Simulation summary

A Ca-on-Al substitution (Ca(Al)) in sapphire (Al2O3) (N↑ − N↓ equivalent to 3 μB at q = +2 and 2 μB at q = +1) was studied in DD-r2SCAN (remark: the spin is unsure), where its (2+/+) CTL above the VBM equals 1.27 eV and its (2+/+) CTL below the CBM equals 8.88 eV.
A H interstitial neighboring an O-site vacancy (H(i)–V(O)) in zircon-type ZrSiO4 (energetically preferred configuration in each charge state) was studied in r2SCAN meta-GGA (remark: not checked against measurements), where its (−/2−) CTL above the VBM equals 4.73 eV, its pressure dependence of the (-1/-2) level above EV, d(ET − EV)/dP equals 22 meV/GPa and its d[EC − ε(-1/-2)]/dP equals 5 meV/GPa.
Within r2SCAN+rVV10, Cu adatom on free-standing monolayer 2H-MoS2 (remark: depends on the cell's size; the carrier is lower when delocalised; such values missed their lab check) is found to have a (0/−) CTL above the VBM of 2.19 eV, a (0/−) CTL below the CBM of -0.42 eV and a defect level ε(0/-1) with respect to the vacuum level of -3.97 eV.
A K interstitial (K(i)) in rock salt MgO was studied in r2SCAN with HSE06 band edges + a hydrogenic model with r2SCAN's band mass (remark: a lower state may be missing; the host's gap may be too narrow), where its (+/0) CTL above the VBM equals 6.49 eV and its (+/0) CTL below the CBM equals 0.05 eV.
Within r2SCAN meta-GGA, a Ge-vacancy complex (V(Si)–Ge(Si)) in diamond cubic Si (N↑ − N↓ equivalent to 1 μB at q = +1 and 0 μB at q = 0) (remark: the spin is unsure; this method missed its lab check) is found to have a (+/0) CTL above the VBM of 0.07 eV and a (+/0) CTL below the CBM of 0.71 eV.
An oxygen divacancy (V(O)–V(O)) in ZnGaInO4 (P2/m, no. 10) (no cation disorder, O site with first shell of 3 In + 1 Zn at mean distance 2.12 Å and O site with first shell of 3 In + 1 Zn at mean distance 2.12 Å, net spin moment 1 μB in charge state +1 and 0 μB in charge state 0, charge state 0 being a metastable configuration) was studied in DD-r2SCAN (remark: one charge is never the lowest (negative U)), where its (+/0) CTL above the VBM equals 3.72 eV and its (+/0) CTL below the CBM equals 0.36 eV.
A Rh-on-Si substitution (Rh(Si)) in β-Si3N4 (P63/m, no. 176) (energetically preferred configuration in each charge state) was studied in HSE06 hybrid DFT (remark: not checked against measurements), where its (+/0) CTL above the VBM equals 1.11 eV, its pressure dependence of the (+1/0) level above EV, d(ET − EV)/dP equals 3 meV/GPa and its d[EC − ε(+1/0)]/dP equals 11 meV/GPa.
Within r2SCAN+rVV10, Nb_Hf in free-standing monolayer 1T-HfS2 (remark: such values missed their lab check) is found to have a (+/0) CTL above the VBM of 0.82 eV, a (+/0) CTL below the CBM of 0.80 eV, a defect level ε(+1/0) with respect to the vacuum level of -5.89 eV, a (0/−) CTL above the VBM of 1.38 eV, a (0/−) CTL below the CBM of 0.25 eV and a defect level ε(0/-1) with respect to the vacuum level of -5.33 eV.
a vacancy of Ge in free-standing monolayer GeS (puckered) was studied in r2SCAN+rVV10 (remark: the carrier is lower when delocalised; an unsure charge correction; such values missed their lab check), where its (2+/+) CTL above the VBM equals -1.08 eV, its (2+/+) CTL below the CBM equals 3.06 eV and its defect level ε(+2/+1) with respect to the vacuum level equals -6.42 eV.
substitutional Hf–Se vacancy complex, with Hf at the Mo site, in freestanding monolayer 2H-MoSe2 was studied in r2SCAN+rVV10 (remark: such values missed their lab check), where its (+/0) CTL above the VBM equals -0.20 eV, its (+/0) CTL below the CBM equals 1.77 eV, its defect level ε(+1/0) with respect to the vacuum level equals -5.78 eV, its (0/−) CTL above the VBM equals 0.60 eV, its (0/−) CTL below the CBM equals 0.97 eV and its defect level ε(0/-1) with respect to the vacuum level equals -4.98 eV.
Within HSE06 hybrid DFT, Y on N's site in free-standing monolayer h-BN (remark: such values missed their lab check) is found to have a (2+/+) CTL above the VBM of -0.45 eV and a defect level ε(+2/+1) with respect to the vacuum level of -7.02 eV.
A Na-on-C substitution (Na(C)) in zinc blende SiC was studied in G₀W₀@r2SCAN + r2SCAN relaxation energies (remark: not converged with the cell's size; a charge may not be stable; not checked against measurements), where its (2+/+) CTL above the VBM equals 1.65 eV.